Simulation summary

According to GGA-PBEsol, the palladium (001) surface [Fd-3m] (d<sub>slab</sub> = 6.6 Å) has a surface formation energy of 1.77 J/m^2. As measured, Pd (fcc, Fm-3m) has a mean surface energy of 2.1 J/m².